Calculated properties

r²SCAN on HSE06 geometries gives a niobium substitutional on magnesium (Nb_Mg) in B1 magnesium oxide (charge +2, spin 1/2, about D4h symmetry, nucleus: O with 6 Mg at 2.05 to 2.12 Å, 4.7 Å from the atom with the most spin, mean of 8 alike) a nuclear quadrupole coupling constant of ¹⁷O of -0.08 MHz and a spin density integrated over the atom's Voronoi cell of 0.001 electrons.